Computed values

We ran r2SCAN on Rb6GaP2 [Ibam] and found that its heat of formation is -0.30 eV atom⁻¹.

We ran r2SCAN on BaMgSnWO₆ [R3m] and found that its calculated density is 6.92 g/cm³, its formation energy ΔEcp relative to the most competing phases is 91 meV/atom and its E_coh is 5.72 eV atom⁻¹.

We ran r2SCAN on the (100) facet of Hf₂Nb₉Tc [C2/m] and found that its surface energy per unit area is 2.19 J/m².

When Zr₂Ag₅B₂ [P3̄m1] (spin-orbit: if heavy) is calculated with r2SCAN, the ρ(300 K) for 8 nm × 8 nm wire (r2SCAN, SOC-corrected where applicable) is 23.2 μΩ-cm.

When BiAsO₃ [R3c] is calculated with PBE0, the computed lowest direct bandgap is 4.31 eV, the calculated density is 5.66 g/cm³ and the formation energy ΔEcp relative to the most competing phases is 110 meV/atom.

When dolerophanite (copper(II) oxysulfate) is calculated with HSE06, the computed band gap is 3.48 eV.

When ordered GeSe₀.₅S₀.₅ [Pmc2₁] is calculated with rev-vdW-DF2, the heat of formation is -0.29 eV atom⁻¹.

As measured, CuWO4 (P-1) has a bulk modulus of 139 GPa. When monoclinic wolframite-type cupric tungstate is calculated with r2SCAN+U, the incompressibility is 151 GPa.

When the (001) facet of Na₂PdH₂ [I4/mmm] is calculated with r2SCAN+rVV10, the surface energy per unit area is 0.29 J/m².

We ran HSE06 on TlCuCd₂Sb₂Se₂S₄ [I4̄2m] and found that its computed lowest direct bandgap is 2.06 eV.

We ran r2SCAN+rVV10 on the (110) facet of ZrTe₂Br₅ [C2/m] and found that its surface energy per unit area is 0.21 J/m².

We ran phonons alone in r2SCAN, at 300 K on CrB-type vanadium monoboride and found that its electronic mean free path ℓ at T = 300 K calculated with r²SCAN is 14.6 nm.